Simulation summary

At the r2SCAN level, Ga<sub>2</sub>Mg<sub>8</sub>Zn (C2/m, No. 12) shows an elastic constant C<sub>44</sub> of 29.2 GPa, an elastic constant C<sub>55</sub> of 11.7 GPa, an elastic constant C<sub>66</sub> of 22.6 GPa, an elastic constant C<sub>15</sub> of -8.0 GPa, an elastic constant C<sub>25</sub> of 2.5 GPa and an elastic constant C<sub>35</sub> of 3.5 GPa.

At the r2SCAN level, Ga<sub>6</sub>LaNi<sub>4</sub> (P-6m2, No. 187) shows an absorptive part of the interband relative permittivity at 0.5 eV of 77, an absorptive part of the interband relative permittivity at 0.75 eV of 62, an absorptive part of the interband relative permittivity at 1 eV of 38, an absorptive part of the interband relative permittivity at 1.25 eV of 29, an absorptive part of the interband relative permittivity at 1.5 eV of 28 and an absorptive part of the interband relative permittivity at 2 eV of 16.

At the r2SCAN level, GaRh<sub>3</sub>Zn<sub>2</sub> (P-3m1, No. 164) shows a volume of 13.3 Å³ per atom.

At the r²SCAN+rVV10 level, As<sub>2</sub>SbTeY<sub>4</sub> (P2/m, No. 10) shows a volume-normalised absorption cross-section of a small spherical particle in water over 400–700 nm of 10 μm²/μm³ and a volume-normalised absorption cross-section of a small spherical particle in water over 700–1350 nm of 7.4 μm²/μm³.

According to r2SCAN, H<sub>5</sub>Na<sub>2</sub>Rh (Pnma, No. 62) has an electron effective mass m<sub>n</sub>* (density of states) of 4.0 m0, a N<sub>C</sub> (300 K) of 2e+20 cm^-3, an energy separation to the next conduction band of 0.00 eV, an effective mass (holes) of 16 m0, a valence-band density-of-states effective mass of 15 m0 and a hole effective density of states (Nv) at 300 K of 1.5e+21 cm^-3.

According to r²SCAN+U, Cu2RhF6 (Pnnm) has a Cu-3d N(E<sub>F</sub>) per eV per Cu atom of 1.35, a Rh-4d N(E<sub>F</sub>) per eV per Rh atom of 0.24 and a F-2p N(E<sub>F</sub>) per eV per F atom of 0.070.

According to r2SCAN, K2TiH2F8 (P21/c) has an electron effective mass m<sub>n</sub>* (density of states) of 47 m0, a N<sub>C</sub> (300 K) of 8.2e+21 cm^-3, an energy separation to the next conduction band of 0.00 eV, a valence-band density-of-states effective mass of 31 m0, a hole effective density of states (Nv) at 300 K of 4.4e+21 cm^-3 and a VB1–VB2 splitting of 0.00 eV.

According to r²SCAN+rVV10, Ag2AuBr6 (P21/c) has an Ag-4d N(E<sub>F</sub>) per eV per Ag atom of 0.41, an Au-5d N(E<sub>F</sub>) per eV per Au atom of 0.042 and a Br-4p N(E<sub>F</sub>) per eV per Br atom of 0.32.

At the r2SCAN level, GaNi<sub>9</sub>Zn<sub>2</sub> (P4/mmm, No. 123) shows an average imaginary part of the interband relative permittivity (800–2500 nm) of 53.

According to r2SCAN, Mn<sub>2</sub>PdPt (I4/mmm, No. 139) has a Mn-3d N(E<sub>F</sub>) per eV per Mn atom of 0.048, a Pd-4d N(E<sub>F</sub>) per eV per Pd atom of 0.029 and a Pt-5d N(E<sub>F</sub>) per eV per Pt atom of 0.032.

At the r2SCAN level, La2InSi (Amm2) shows an elastic constant C<sub>11</sub> of 110 GPa, an elastic constant C<sub>12</sub> of 38.4 GPa, an elastic constant C<sub>13</sub> of 30.3 GPa, an elastic constant C<sub>22</sub> of 95.0 GPa, an elastic constant C<sub>23</sub> of 39.4 GPa and an elastic constant C<sub>33</sub> of 112 GPa.

According to r2SCAN, Zr5ZnSb9 (P4/n) has a minimum zinc–antimony bond distance d<sub>min</sub> of 2.68 Å and a minimum zirconium–antimony bond distance d<sub>min</sub> of 2.99 Å.